Computed values

Formula  Symmetry  Theory  Result
In2AlSb3  I-4m2  PET-OMat-S (machine-learned potential)  elastic constant C44 27.58 GPa; Poisson's ratio (Hill average) 0.282; Vickers hardness (empirical estimate) 3.059 GPa; longitudinal speed of sound in a polycrystal 3.648 km/s; transverse speed of sound in a polycrystal 2.009 km/s; elastic Debye temperature 205.2 K
RuBi2FeO6  R3  PET-OMat-S (machine-learned potential)  elastic constant C44 36.96 GPa; Poisson's ratio (Hill average) 0.355; longitudinal speed of sound in a polycrystal 4.198 km/s; transverse speed of sound in a polycrystal 1.989 km/s; elastic Debye temperature 281.7 K